We ran rev-vdW-DF2 on cyclo[C(CHC)CHCCHCHCH](ads) + O(ads) → cyclo[C(CHC)CCCHCHCH](ads) + OH(ads) on Ru(10-11) (remark: the barrier may be too low, as DFT didn't follow the whole path) and found that its C-H distance in the transition state (breaking bond) is 1.57 Å, its H-O distance in the transition state (forming bond) is 1.10 Å, its magnitude of the transition state's imaginary frequency (rigid slab) is 591 cm-1, its net Bader charge on the adsorbate in the transition state is -1.90 e and its zero-point correction to the forward barrier is -0.13 eV.